According to optB88-vdW//r2SCAN+rVV10, the reaction Hf(NEtMe)4 → Hf(NEtMe)3* + NEtMe* (Hf(NEtMe)4 = tetrakis(ethylmethylamido)hafnium) on amorphous Al2O3 with 7.2 OH per 100 Å² of surface (supercell area of 2.22 nm²) (remark: not checked against measurements; one patch of a glass that a learned potential made; the slab has a lower form) has a reaction energy (from the separated reactants to the adsorbed products, with the surface annealed) of -1.71 eV. At the r2SCAN+rVV10 level, B(NMe2)3 adsorbed on α-cristobalite SiO2(101) with 4.9 single silanols per nm² (coverage 0.61 per nm², intact) shows a shortest hydrogen bond (O-H···N, from the surface's H to the acceptor) of 1.88 Å, a largest change in B-N bond length on adsorption of 0.018 Å and a largest change in C-N bond length on adsorption of 0.014 Å. According to harmonic transition-state theory on rev-vdW-DF2, the reaction Cu(dmap)2* + H* → Cu(dmap)* + Hdmap* on Cu(111) (Hdmap: 1-dimethylamino-2-propanol, dmap: 1-dimethylamino-2-propoxide) (remark: this method missed its lab check on barriers; the saddle is only one stage's, and another may be higher; DFT didn't follow the whole path) has a log10 of the forward rate constant in s⁻¹ (200 °C, per site at unit coverages) of 6.0, a log10 of the forward rate constant in s⁻¹ (300 °C, per site at unit coverages) of 7.3, a log10 of the forward rate constant in s⁻¹ (400 °C, per site at unit coverages) of 8.2 and a log10 of the backward rate constant in s⁻¹ (300 °C, per site at unit coverages) of 6.2. At the r2SCAN ΔSCF on r2SCAN+rVV10 geometries level, a surface Ru atom (bonded to H, O and 9 Ru, and to C of the adsorbate; 1.0 Å below the adsorbate-free surface's top heavy atom) beside the adsorbed product of the step RuCp2 → C10H9Ru* + H* (RuCp2 dissociates at a C-H bond of a ring) on (2×2)-O/Ru(0001) (0.25 ML, hcp hollow) (surface concentration Γ = 0.99 nm⁻²) (remark: its lab check passed, but had no case like this; the product may have lower forms) shows a core-level Ru 3d5/2 binding energy (from the Fermi level, calibrated to one measured line) of 280.24 eV, a core-level Ru 3d5/2 binding-energy shift (relative to the substrate's own line) of 0.25 eV, an initial-state part of the Ru 3d5/2 shift (relative to the substrate's own line) of 0.24 eV and a final-state (screening) part of the Ru 3d5/2 shift (relative to the substrate's own line) of 0.01 eV. At the LAK + Landauer transport level, an interstitial boron impurity at a Σ5 [001](210) symmetric tilt boundary in NiAl (CsCl structure) (solute coverage 2.73 atoms/nm²) (remark: the same calculation in r2SCAN missed its lab check on pure metals' clean boundaries; may not be converged) shows a specific resistance added to the clean boundary's of 0.082 fΩ m², a specific resistance of 0.933 fΩ m², a mean electron reflection probability of 48.6 % and a Landauer conductance per area of 0.5212 ×10¹⁵ S/m². At the r2SCAN+rVV10 level, the reaction O-H* + AlMe2Cl → O-AlMeCl* + CH4 (first ligand exchange) on amorphous Ta2O5 with 4.7×10¹⁴ OH/cm² (surface supercell of 1.27 nm²) (remark: not checked against measurements; one patch of a glass that a learned potential made; other bonds change too) shows an adsorption energy before reaction (negative if bound) of -2.28 eV. According to LAK on r2SCAN geometries, an In atom (bonded to 5 O; 2.90 Å from the defect) at interstitial H (charge +1; as a hydroxyl; nearest metals Zn at 2.3 Å, In at 2.5 Å, Zn at 2.8 Å, In at 2.9 Å and Zn at 3.1 Å) in a-InGaZnO4 (cooling rate 270 K/ps) (remark: such values missed their lab check, which had only other elements; a learned potential made the glass) has a quadrupole coupling C_Q of ¹¹⁵In of -219 MHz. According to RPBE//rev-vdW-DF2, the Ta(HI)(NH)I adsorbate on an ε-TaN(10-11) slab with N termination (remark: the same calculation in rev-vdW-DF2 missed its lab check) has a formation energy (against Ta(s), HI(g), NH3(g) and H2(g)) of -2.75 eV. According to PBE0-D4//rev-vdW-DF2, solid W(C3H6N2)(CO)5 (C3H6N2 has SMILES [C-]1=[NH+]CCN1) (molecular solid crystallizing in P-1, primitive cell containing 2 formula units) (remark: the same calculation in rev-vdW-DF2 missed its lab check on differences between like compounds; melting and decomposition are ignored; this method overstates metal-organics' vapor pressures, on average over tenfold; a very soft mode may overstate the entropy and pressure) has a log10 of the vapor pressure in Pa (25 °C) of -2.4, a log10 of the vapor pressure in Pa (75 °C) of 0.5, a log10 of the vapor pressure in Pa (125 °C) of 2.6, a log10 of the vapor pressure in Pa (175 °C) of 4.2 and a sublimation temperature at a vapor pressure of 1 Torr of 387 K. At the PBEsol on rescaled r2SCAN geometries level, a freestanding NW (wire axis ∥ [100], D = 0.98 nm) of Rh (rhodium) in Fm-3m (21 atoms in one repeat length) (remark: functionals differ widely on its moments) shows a density of states at the Fermi level of 1.52 states/(eV atom). According to RPBE-D3//r2SCAN+rVV10, SiH2 adsorbed on a free monolayer of MoS2 (coverage 0.72 per nm², intact) (remark: not checked against measurements) has an adsorption energy (negative if bound) of -1.21 eV. At the DFT (r2SCAN) level, KAu5 in P6/mmm (r2SCAN structure) shows a mean Fermi velocity of 10.9 ×10⁵ m/s.